Calculated properties

orthorhombic Fe1 Si1 U1(100) surface (space group Pnma), outermost layer Si, subsurface Fe | DFT (r2SCAN) | outer atoms move out from slab middle (Si): -0.02 Å
monoclinic Cr2 Fe1 Se4(110) surface (space group C2/m), outermost layer half a plane of Fe, subsurface Se | DFT (r2SCAN) | outer atoms move out from slab middle (Fe): -1.58 Å
anti-Ruddlesden–Popper Ca$_{4}$Bi$_{2}$O(110) surface, outermost layer half a plane of Ca, subsurface Ca$_{2}$Bi$_{2}$O | r2SCAN+rVV10 | outer atoms move out from slab middle (Ca): -0.27 Å
monoclinic P2 Pt5(100) surface (space group C2/c), outermost layer P, subsurface Pt | DFT (r2SCAN) | outer atoms move out from slab middle (P): -0.06 Å